Computed values

## NiGe(OH)6 (space group P21), species: H2O
r²SCAN+U results
mean ΔE for complete H$_2$O loss: 0.71 eV per molecule
maximum mass loss as H$_2$O: 23.2 %